{"formula": "KLaHf2O6", "sg": "Fm-3m", "xc": "DFT (PBE)", "cell parameter a [angstrom]": 8.256, "density [g/cc]": 7.449, "mean nearest-neighbour distance [angstrom]": 2.235}